Simulation summary

r2SCAN gives the c-BN(001)–VB interface an interface energy per unit area of 4.87 J/m^2.